Computed values

Mg2SnSiN4 [I-4], Al_Sn defect, 1 of 4 replaced
functional: GGA-PBE
substitution energy: -1.20 eV

HfNb2CN2 (10-10) [P-3m1], d_slab = 10.9 Å
functional: GGA-PBEsol
work function: 4.16 eV

epsilon-Ti2N [P42/mnm], (100) surface, 9.9 Å film
functional: DFT-LDA
work function: 2.66 eV

CoSi2, film with its surfaces parallel to the (110) planes, ca. 11 Å thick
functional: RPBE
work function: 4.78 eV